Computed values

Formula & System & Functional & Remark & Result \\
\hline
Ge(100)-(2×1), with one H on each dimer atom & C atom (in C2H5; bonded to 2 H and C, and to Ge of the surface) of the adsorbed product of the step Ge-H* + ZnEt2 → Ge-Et* + ZnHEt, coverage 0.78 per nm² & r2SCAN+rVV10 & the product may have lower forms & r(C-H) 1.09 angstrom; internuclear distance of the carbon-carbon bond 1.52 angstrom; distance from adsorbate C to the bonded surface Ge atom 1.97 angstrom; height along the surface normal, measured from the adsorbate-free slab's topmost heavy atom 1.9 angstrom \\
β-Si$_{3}$N$_{4}$(0001) carrying 6.0 F nm⁻² and 6.0 NH nm⁻² & C atom (in C11H13Hf; bonded to H, 2 C and Hf; one of 10 alike) of reacted HfCp2Me2 (split into C11H13FHf (with F from the slab, with no bond to the surface) and CH3 (on Si)), coverage 0.67 per nm² & r2SCAN+rVV10 & other products may be lower & r(C-H) 1.08 angstrom; C-C bond length (min) 1.41 angstrom; max. C-C bond distance 1.42 angstrom; r(C-Hf) 2.51 angstrom; height along the surface normal, measured from the adsorbate-free slab's topmost heavy atom 2.5 angstrom \\
bare (111)-oriented copper surface & C atom (in C2H5N; bonded to 3 H and N) of the adsorbed product of the step NMe2* → MeN=CH2* + H* (earlier: NMe2 is adsorbed alone), coverage 1.14 per nm² & r2SCAN+rVV10 & the product may have lower forms & r(C-H) 1.09 angstrom; r(C-N) 1.46 angstrom; height along the surface normal, measured from the adsorbate-free slab's topmost heavy atom 2.9 angstrom \\
hexagonal La$_{2}$O$_{3}$(0001) hydroxylated to 10.0 OH groups/nm² & C atom (bonded to H and 2 C, and to La of the surface) of intact adsorbed acetylacetone (enol), coverage 0.83 per nm² & r2SCAN+rVV10 & one of several forms of this termination; the surface is metastable, as it has a lower form; at best metastable, as a reacted form is lower; a bond of the surface opens & r(C-H) 1.09 angstrom; C-C bond length (min) 1.37 angstrom; max. C-C bond distance 1.52 angstrom; distance from adsorbate C to the bonded surface La atom 3.02 angstrom; height along the surface normal, measured from the adsorbate-free slab's topmost heavy atom 1.3 angstrom \\